Simulation summary

CoNiSi4 (C2/m), +6.75% shear strain between [010] and [001]; DFT (r2SCAN); calculated band gap Eg 0.00 eV
Cu4NiPdSn2 (Pmm2), -3% biaxial strain in the (001) plane; DFT (r2SCAN); calculated band gap Eg 0.00 eV
Na3As-type AsRb3, +1% biaxial strain in the (0001) plane; PBE+D4; calculated band gap Eg 0.00 eV
Ge3SiSn2 (Cm), +1.5% uniaxial strain along [010], other dimensions held; MS2; calculated band gap Eg 0.00 eV